{"compound": "amorphous 1:2:1 indium-gallium-zinc oxide", "system": "Ga atom (bonded to 4 O; 2.99 Å from the defect) at interstitial H (charge +1; as a hydroxyl; nearest metals Ga at 2.4 Å, Ga at 2.4 Å, Zn at 2.4 Å, Ga at 2.7 Å and Zn at 2.9 Å)", "method": "HSE06 on r²SCAN geometries", "remark": "such values missed their lab check; a learned potential made the glass", "⁷¹Ga C_Q [MHz]": 20.3}
{"compound": "gas-phase reaction Al(iPr-amd)I2 → AlHI2 + CH3CH(CH3)NC(CH3)NC(CH3)CH3", "system": "iPr-amd: N,N'-diisopropylacetamidinate", "method": "optB88-vdW//PBE0-D3(BJ)", "remark": "the same calculation in ωB97M-V missed its lab check on main-group barriers; the saddle lies below the separated products; a bond opens before this saddle, over an unknown barrier", "one-step enthalpy of activation, 298 K [kJ/mol]": 160.9}
{"compound": "Ti-for-Hf substitution at the (010)-plane 180° ferroelectric domain wall in o-phase (Pca2_1) Hf₀.₅Zr₀.₅O₂", "system": "with tetragonal displacements inverted across the wall and no slip of the polar layers, giving local Pbca order, alternating cation planes normal to c, charge state 0, defect occupying (0, 0, 0) in reduced coordinates of the nonpolar parent, 53 Å² of wall per defect", "method": "HSE06 on r²SCAN+rVV10 geometries", "remark": "not checked against measurements", "trapping energy of the defect at the domain wall, positive if attractive [eV]": -0.003, "defect energy offset between the two domains, magnitude [eV]": 0.001}
{"compound": "MnP-type rhodium monogermanide", "system": "relaxed using the r2SCAN functional, b the shortest axis and c the longest", "method": "r²SCAN+SOC + Boltzmann transport with a constant mean free path", "remark": "the same calculation in r2SCAN missed its lab check; a component's sign depends on the scattering that is assumed; so anisotropic that a polycrystal's value can lie far from the mean", "ordinary RH at 295 K (H ∥ a, low-field limit, negative if electron-like) [×10⁻¹⁰ m³/C]": 4.22, "initial slope dρ_H/dB of the ordinary Hall resistivity for B ∥ b at 295 K (negative if electron-like) [×10⁻¹⁰ m³/C]": -1.99, "RH (ordinary, B → 0, B ∥ c, T = 295 K, negative if electron-like) [×10⁻¹⁰ m³/C]": 4.83, "orientationally averaged weak-field ordinary Hall coefficient at 295 K [×10⁻¹⁰ m³/C]": 2.35}
{"compound": "GeSi3", "space_group": "P-4m2", "system": "interstitial O, an ordered alloy", "method": "HSE06", "remark": "a further charge may be stable; a lower state may be missing; this method missed its lab check", "only thermodynamically stable charge state [e]": 0.00}
{"compound": "amorphous 3:1:1 indium-gallium-zinc oxide", "system": "In atom (neighbours O at 2.11, 2.11, 2.18, 2.21 and 2.31 Å; nearest metal Zn at 3.07 Å; 1.97 Å from the defect) with the most spin in its sphere at an O vacancy (charge +1; the missing O was bonded to 3 In; nearest metals In at 2.0 Å, In at 2.1 Å, In at 2.3 Å, In at 3.3 Å and Ga at 3.6 Å)", "method": "LAK on r²SCAN geometries", "remark": "not checked against measurements; a learned potential made the glass; it may ionize in a larger cell; the isotropic part lacks core polarization; this form is never the stable one in HSE06", "isotropic hyperfine constant A_iso of ¹¹⁵In [MHz]": 1245, "smallest-magnitude principal value of the ¹¹⁵In hyperfine tensor [MHz]": 1200, "middle eigenvalue of the In-115 hyperfine matrix (ordered by magnitude) [MHz]": 1205, "¹¹⁵In A-tensor principal value (largest by absolute value) [MHz]": 1330}
{"compound": "gas-phase oxygen transfer Ir(EtCp) + N2O → IrO(EtCp) + N2", "method": "PBE0-D3(BJ)//ωB97X-D3(BJ)", "remark": "the same calculation in ωB97M-V missed its lab check on activation energies; strong spin-orbit coupling is left out", "enthalpy of activation at 298 K (triplet pathway, from separated reactants) [kJ/mol]": -120.7}
{"compound": "rutile SnO2", "space_group": "P42/mnm", "system": "Hf on Sn's site, in its lowest form at each charge", "method": "HSE06", "remark": "not checked against measurements", "relaxation volume in charge state 0 [Å^3]": 2.0, "formation energy sensitivity to equibiaxial tensile strain in the (001) plane for the defect with charge 0, ∂E_form/∂ε [meV/%]": -27, "formation energy change per unit tensile strain under [100] uniaxial stress, defect charge 0 [meV/%]": -6}
{"compound": "Si(100)-(2×1), with one H on each dimer atom", "system": "etch step (*Si)SiF3 + H2O(g) → *SiH + SiF3(OH)(g) (H2O breaking the last Si-Si back bond; once the site has reacted with 2 HF), 1.18 nm² cell", "method": "rev-vdW-DF2//r²SCAN+rVV10", "remark": "not checked against measurements", "energy of adsorption before the reaction step (negative if bound) [eV]": -0.22, "energy of reaction between the separated reactants and the separated products [eV]": -1.03, "ΔE_rxn (separated reactants → adsorbed products, before desorption) [eV]": -1.36, "desorption energy (E_des) of the gas-phase product [eV]": 0.32}
{"compound": "amorphous 1:3:2 indium-gallium-zinc oxide", "system": "In atom (bonded to 5 O; 3.40 Å from the defect) at an O vacancy holding two H (charge 0; as two H on metals; the missing O was bonded to 2 In, 1 Ga and 1 Zn; nearest metals In at 1.6 Å, Ga at 1.8 Å, Zn at 2.7 Å, In at 3.3 Å and Ga at 3.8 Å)", "method": "LAK on r²SCAN geometries", "remark": "such values missed their lab check, which had only other elements; a learned potential made the glass; the structure isn't a minimum in HSE06; includes a lasting rearrangement of the glass", "¹¹⁵In nuclear quadrupole coupling constant (C_Q) [MHz]": -212}
{"compound": "a-SiCN:H with 21 at.% H (modeled as Si₄₆N₃₂C₂₆H₂₈)", "system": "one NO molecule, guest in the most stable position of one cell, its centre 2.41 Å from the nearest atom of the empty glass, nearest guest–host pair O–H at 2.35 Å", "method": "PBE0-D3(BJ) on r²SCAN+rVV10 geometries", "remark": "not checked against measurements; the glass is a bond-switching model; the search can miss sites where the gas takes an electron or reacts; for the intact gas, which may also react with the glass", "insertion energy (from the gas phase, negative when bound) [eV]": -0.26}
{"compound": "AlN", "space_group": "P63mc", "system": "wurtzite structure, under a constant hydrostatic pressure of 4 GPa, in shear on (0001) along [1-100], other stresses relaxed, stress and strain counted from the hydrostatic state", "method": "r2SCAN", "τ_true(γ = 21%) [GPa]": 19.8, "τ_true(γ = 24.5%) [GPa]": 21.1, "τ_true(γ = 28%) [GPa]": 21.5, "τ_true(γ = 31.5%) [GPa]": 21.1}
{"compound": "clean ruthenium (0001) surface", "system": "bis(ethylcyclopentadienyl)ruthenium adsorbed on a full inhibitor layer of (dimethylamino)trimethylsilane (bound by SiMe3(NMe2) → SiC5H14N* + ½ H2; 1.9 per nm²), surface cell area 1.57 nm²", "method": "optB88-vdW//r²SCAN+rVV10", "remark": "not checked against measurements", "energy change on adsorption of the intact molecule (negative if bound) [eV]": -0.82}
{"compound": "a-In-Zn-O (In:Zn = 2:1) containing an O_i defect", "method": "DD-PBE0", "remark": "a learned potential made the glass; not checked against measurements, and a related check on crystals missed", "standard deviation among sites of the thermodynamic charge transition level (0/-2) [eV]": 0.16, "width (standard deviation) of the distribution over sites of VBM-referenced (0/-2) transition levels [eV]": 0.16}
{"compound": "a free-standing (111) film of 3 cation layers cut from polar orthorhombic (Pca21) ZrO2", "system": "polar axis c, bare", "method": "r²SCAN+rVV10", "remark": "not checked against measurements; the k-mesh can miss a band edge", "ionization energy (IE) of the surface toward which the polarization points [eV]": 6.41, "IP on the negative side of the polarization [eV]": 7.18, "χ (P⁺ surface) [eV]": 2.70, "χ (P⁻ surface) [eV]": 3.47, "calculated band gap (counting any surface states) [eV]": 3.71}
{"compound": "Co(0001) with 4.8 Br/nm² on the terrace", "system": "etch step *CoBr + *Br → CoBr2(g) (the Co is an adatom, and takes Br from the terrace), 0.84 nm² supercell", "method": "r²SCAN+rVV10", "remark": "not checked against measurements; the open-shell product is less sure; the product is barely a minimum", "desorption energy (E_des) of the gas-phase product [eV]": 3.00}
{"compound": "amorphous 2:1:3 indium-gallium-zinc oxide", "system": "O atom (bonded to 2 In and 2 Zn; 3.97 Å from the defect) at an O vacancy (charge 0; the missing O was bonded to 1 In and 2 Zn; nearest metals In at 1.2 Å, Zn at 2.3 Å, Zn at 2.4 Å, In at 3.0 Å and Zn at 3.1 Å)", "method": "LAK on r²SCAN geometries", "remark": "such values missed their lab check; a learned potential made the glass; includes a lasting rearrangement of the glass", "¹⁷O C_Q [MHz]": 2.18}
{"compound": "W(110) with a (2×1) overlayer of 0.5 ML O in threefold hollow sites", "system": "reaction aniline → C6H6N* + H* (by C-H scission, with the H going to the surface's O), surface cell area 1.13 nm², p = 10 Pa", "method": "transition-state theory on rev-vdW-DF2//r²SCAN+rVV10", "remark": "this method missed its lab check on sticking probabilities; with estimated vibrations", "base-10 logarithm of the unimolecular rate constant from the adsorbed state in s⁻¹ at 250 °C": 2.4}
{"compound": "aqueous cleavage of the Si-F bond of Si(OSiH3)3-F (a cluster model of fluorinated SiO2) by HO2⁻ (keeping its O-O bond)", "system": "associative pathway, 3 additional explicit waters, etchant concentration 1 mol/L", "method": "LC-ωPBE-D3(BJ)/SMD//B3LYP-D4", "remark": "this method missed its lab check; the change with temperature is unreliable", "log10 of the Eyring rate constant per bond (s⁻¹) at 80 °C and 1 M etchant": 6.4}
{"compound": "CH₂C(O)O(a) → CHC(O)O(a) + H(a) on the Mo(321) facet", "method": "RPBE//rev-vdW-DF2", "remark": "not checked against measurements", "surface reaction energy ΔE, each adsorbate in its own cell [eV]": -0.43}
{"compound": "Sc-doped tetragonal (P42/nmc) Hf₀.₅Zr₀.₅O₂ with Sc on 6.25% of cation sites and compensating vacancies on 1.56% of O sites", "system": "epitaxially strained to the (111) plane of the polar phase at +1% biaxial strain, in its own lowest-energy orientation, single Hf₁₅Zr₁₅Sc₂O₆₃ SQS", "method": "LDA", "remark": "not checked against measurements", "shortest edge length of the pseudo-cubic unit cell [angstrom]": 5.039, "intermediate pseudo-cubic cell parameter [angstrom]": 5.042, "longest pseudocubic lattice constant [angstrom]": 5.113}
{"compound": "Cu on Ru's site in amorphous Ru70Ta30", "system": "mean over sites", "method": "r2SCAN", "remark": "not checked against measurements; a learned potential made the glass", "formation energy of the substitutional atom, bulk Cu and Ru references [eV]": 0.35}
{"compound": "C₅H₅N(aq)", "system": "singlet; ligand, in any protonation state: pyridine", "method": "B3LYP-D4/C-PCM with no outer waters", "highest harmonic frequency [1/cm]": 3210}
{"compound": "isolated neutral Se–Sr atom pair", "system": "most stable electronic state found, E = 0 for the dissociated atoms", "method": "scalar-relativistic PBE0", "remark": "not checked against measurements", "energy relative to the separated atoms at R = 0.7 Å [eV]": 639.5, "energy relative to the separated atoms at R = 0.8 Å [eV]": 391.7, "energy relative to the separated atoms at R = 0.9 Å [eV]": 253.5, "energy relative to the separated atoms at R = 1 Å [eV]": 168.9, "energy relative to the separated atoms at R = 1.1 Å [eV]": 113.7, "energy relative to the separated atoms at R = 1.2 Å [eV]": 76.59}